Computed values

Fe<sub>2</sub>NiZnC in P4/mmm, no. 123; PBEsol; mean atomic volume 10.3 Å^3/atom
Fe<sub>3</sub>Pb in P6<sub>3</sub>/mmc, no. 194; PBEsol; ΔH<sub>f</sub> 0.28 eV per atom
SnGe<sub>2</sub>SiSe<sub>8</sub> in P-4, no. 81, biaxially strained by -1% in the (100) plane; PBEsol; calculated band gap 1.35 eV
Zn2CsI5 in C2; LDA (remark: doubtful); harmonic mean of the directional hole effective masses 1.081 m₀
CdI2-type HfSe<sub>2</sub>; RPA@r2SCAN; ΔH<sub>f</sub> -1.49 eV per atom
LuPdAl in Pnma, no. 62, uniaxial strain ε = -3% along [001]; PET-OMAD-S (machine-learned potential); elastic strain energy 4.879 meV per atom; longitudinal stress in uniaxial tension (+) or compression (−) -2.483 GPa
Fe2CoPd8 in C2/m; SevenNet-l3i5 (machine-learned potential); bulk modulus B<sub>0</sub> 148 GPa
C14H14Cl2N2OZn in P-1, at 2 GPa; rVV10 (remark: doubtful: the cell isn't fully relaxed); electron band mass 6.29 m₀
Nb<sub>5</sub>Ni in Cmmm, no. 65, uniaxial strain ε = +2% along [001]; r2SCAN; longest Nb–X distance (X = first-shell neighbor) 3.365 Å; average strain perpendicular to the loading direction -0.679 %
C<sub>4</sub>H<sub>8</sub>N<sub>3</sub>O<sub>4</sub>As in P1, no. 1, at p = 2 GPa; DSH; calculated minimum direct band gap 6.232 eV
Na6SnS4 in P63mc; PET-OMat-S (machine-learned potential); lowest zone-centre optic mode frequency (negative when imaginary) -27.96 cm-1
Mn<sub>5</sub>Co<sub>6</sub>Cd in Cmmm, no. 65; SevenNet-l3i5 (machine-learned potential); lowest zone-centre optic mode frequency (negative when imaginary) 27.80 cm-1